First-principles data

Within rev-vdW-DF2, cyclo[C(CH)CCHCHCH]* → cyclo[C(CH)CCCHCH]* + H* on Si-terminated PtSi(011) (b < a < c) (remark: this method missed its lab check) is found to have an ETS − EIS, with the adsorbed reactant as initial state of 2.08 eV.
Within RPBE//rev-vdW-DF2, the elementary step CH3NHCH2* + * → CH3NHCH* + H* on Ru(0001) is found to have an ETS − EIS, with the adsorbed reactant as initial state of 0.38 eV.
the reaction COOH* → CO2* + H* on Rh(111) was studied in r²SCAN+rVV10//rev-vdW-DF2 (remark: the same calculation in rev-vdW-DF2 missed its lab check; the slab's lower magnetic state isn't used), where its ETS − EIS, with the adsorbed reactant as initial state equals 1.05 eV.
the dissociation of adsorbed N2H4 into adsorbed NH2NH and H on Mo/N-terminated β-Mo2N(001) was studied in optB88-vdW//rev-vdW-DF2 (remark: the same calculation in rev-vdW-DF2 missed its lab check), where its ETS − EIS, with the adsorbed reactant as initial state equals 0.61 eV and its apparent activation energy relative to the gas-phase reactant equals -1.18 eV.
the elementary step SiH2* + * → SiH* + H* on Cu(111) was studied in optB88-vdW//rev-vdW-DF2 (remark: the same calculation in rev-vdW-DF2 missed its lab check), where its ETS − EIS, with the adsorbed reactant as initial state equals 0.28 eV.
Within r²SCAN+rVV10//rev-vdW-DF2, the reaction Al(N(CH3)2)2Cl* → Al(N(CH3)2)Cl* + N(CH3)2* on Al-terminated Al3Ti(110) (remark: the same calculation in rev-vdW-DF2 missed its lab check) is found to have an ETS − EIS, with the adsorbed reactant as initial state of 0.92 eV and an apparent activation energy relative to the gas-phase reactant of -2.09 eV.
SiO* → O* + Si* on Ir(111) was studied in RPBE//rev-vdW-DF2, where its ETS − EIS, with the adsorbed reactant as initial state equals 1.67 eV and its apparent activation energy relative to the gas-phase reactant equals -0.88 eV.
the reaction cyclo[C(CH2CH3)CH2CH2CHCH]* → EtCpH* + H* on Mo(110) (EtCpH: 1-ethylcyclopentadiene) was studied in optB88-vdW//rev-vdW-DF2 (remark: the same calculation in rev-vdW-DF2 missed its lab check), where its ETS − EIS, with the adsorbed reactant as initial state equals 0.23 eV.